Computed values

[r2SCAN+rVV10] initially bare rutile SnO2(110), after replacing 4.7 O per nm² by S, 1.29 nm² slab cell (remark: sensitive to the slab's thickness): total number of ruptured back bonds in the cell = 0